Simulation summary

Formula & Space group & Theory & Mean atomic volume [A^3/atom] \\
\hline
MgGaSbTe & #160 & r2SCAN+rVV10 & 31.0 \\